Computed values

PBE+D3(BJ) predicts that zinc-blende BAs has an average electron effective mass of 0.30 m_e.
DFT (PBEsol) gives Li2Zn2AsP (P-4m2) (1 + 1 superlattice) an average electron effective mass of 0.29 m_e.
DFT (r2SCAN) gives MgZn$_{2}$Te$_{3}$ (P3m1, #156) (at the lattice parameters of MgCd$_{2}$Te$_{3}$) an average electron effective mass of 0.11 m_e.
DFT-LDA predicts that ordered NaInSe$_{0.5}$S$_{1.5}$ (Cm, #8) (remark: doubtful) has an average electron effective mass of 0.37 m_e.
DFT (PBEsol) predicts that hexagonal La$_{2}$O$_{2}$S has an average electron effective mass of 0.92 m_e.
DFT (PBEsol) predicts that Cu$_{3}$InGa$_{2}$O$_{6}$ (C2/m, #12) has an average electron effective mass of 0.46 m_e.
DFT-LDA predicts that rutile SnO$_{2}$ (P4$_{2}$/mnm, #136) (at a pressure of 8 GPa) has an average electron effective mass of 0.20 m_e. Experiment gives SnO2 (P42/mnm) at ambient pressure an electron mass of 0.3 m_e (density-of-states).
DFT-LDA gives CaZnSbF (P4/nmm) (remark: doubtful: the gap is so narrow that the bands may be inverted) an average electron effective mass of 0.18 m_e.
DFT-LDA gives chalcopyrite LiGaTe$_{2}$ an average electron effective mass of 0.47 m_e.
DFT (PBEsol) predicts that B$_{2}$NP (P3m1, #156) has an average electron effective mass of 0.41 m_e.
PW91 gives wurtzite CdS (P63mc) an average electron effective mass of 0.13 m_e. When it is measured, the electron mass is 0.21 m_e (hexagonal).
DFT (PBEsol) predicts that 3C-SiC (at a pressure of 6 GPa) has an average electron effective mass of 0.29 m_e. Measurements on SiC (zincblende, F-43m) at ambient pressure find an electron mass of 0.31 m_e.